Formula & Symmetry & Functional & Net moment [μB per atom] \\
\hline
ordered Zr0.5Ti0.5Fe & P4/mmm & DFT (r2SCAN) & 0.3 \\
Sc4RuZn & P4/mmm & DFT (r2SCAN) & 0.0 \\
La2MnRh4Ge3 & P-4m2 & DFT (r2SCAN) & 0.0 \\
CoIn6Bi2 & P-62m & r²SCAN+rVV10 & 0.0 \\
Ca3P & Pnma & r²SCAN+rVV10 & 0.2 \\
TiCo5Al4 & P4/mmm & DFT (r2SCAN) & 0.0 \\
NaZnCrF6 & P-31c & r²SCAN+U & 0.3 \\
Ba2AlWO6 & I4/mmm & r²SCAN+U & 0.0 \\